First-principles data

At the DFT-PBEsol level, Co4Fe2PtNi3 [P4mm] shows a magnetization M of 1.43 μB per atom. At the PET-OMat-S (machine-learned potential) level, PbCd2ZnSe4 [Cm, monoclinic] shows a volume per atom of 30.5 Å³ per atom.